First-principles data

Within MACE-MPA-0 (machine-learned potential), monoclinic Ge2 Ni1 Pt3 Si2 in Pm is found to have an energy of formation of -0.5 eV/atom. hexagonal Re1 S1 Te1 in P-6m2 was studied in PET-OMat-S (machine-learned potential) (remark: doubtful: it includes the strain energy of another functional's geometry), where its energy of formation equals 0.0 eV/atom. Within DFT (r2SCAN), pyrophanite (manganese titanate) in R-3 is found to have an energy of formation of -2.9 eV/atom. In the lab, it shows a formation enthalpy of -1355.6 kJ/mol (298 K). Within optB88-vdW, cubic hafnium oxide in Fm-3m (remark: doubtful: it includes the strain energy of another functional's geometry) is found to have an energy of formation of -3.8 eV/atom. When HfO2 (monoclinic, P21/c) is measured, the formation enthalpy is -3.9547 eV/atom (298 K). hexagonal lithium bismuthide in P6_3/mmc was studied in DFT (PBE), where its energy of formation equals -0.5 eV/atom. Experiment gives Li3Bi (Fm-3m) a formation enthalpy of -232.3 kJ/mol. Within PET-OMat-S (machine-learned potential), PtTe in P63/mmc is found to have an energy of formation of -0.2 eV/atom. cubic Mn1 Pb1 in P2_13 was studied in DFT (PBE) (remark: not the ground state), where its energy of formation equals 0.5 eV/atom. Within WC, Fe6AuSn4 in R-3m (remark: doubtful: it includes the strain energy of another functional's geometry) is found to have an energy of formation of 0.1 eV/atom. trigonal C1 Hf1 N5 V5 in P3m1 was studied in DFT (PBE) (remark: doubtful: it includes the strain energy of another functional's geometry), where its energy of formation equals -1.0 eV/atom. monoclinic Si6 Ta1 Ti1 V1 in P2 was studied in AM05, where its energy of formation equals -0.7 eV/atom. monoclinic As3 Ga2 In4 P3 in Cm was studied in r2SCAN+D3(BJ) (remark: doubtful: it includes the strain energy of another functional's geometry), where its energy of formation equals -0.4 eV/atom. Mg3Hg3Zn2Se8 in Cmm2 was studied in DFT-LDA, where its energy of formation equals -0.7 eV/atom. Within DFT-LDA, trigonal Al2 Cu1 Ge1 Se5 in P3m1 is found to have an energy of formation of -0.5 eV/atom. Within PET-OMat-S (machine-learned potential), trigonal Cr1 Hf4 N6 Nb1 in P-3m1 is found to have an energy of formation of -1.4 eV/atom. tetragonal Br1 Cs2 I5 Sn1 in I4mm was studied in DFT (PBE), where its energy of formation equals -1.1 eV/atom. monoclinic ordered CuIn0.5Ga0.5O2 in P2/m was studied in DFT (PBE), where its energy of formation equals -1.2 eV/atom.